Calculated properties

* bare monoclinic HfO2(001), surface Hf atom (bonded to 5 O, and to N of the adsorbate; 0.8 Å below the adsorbate-free surface's top heavy atom) beside reacted SiH(NMe2)3 (split into C4H13N2Si (on Hf and O) and C2H6N (on Hf)), coverage 0.95 per nm²: PBEsol ΔSCF on r2SCAN+rVV10 geometries (remark: its lab check passed, but had no case like this; the surface is metastable, as it has a lower form; other products may be lower; less sure for a transition metal in a compound) Hf 4f7/2 chemical shift referenced to the substrate's own Hf 4f7/2 line -0.18 eV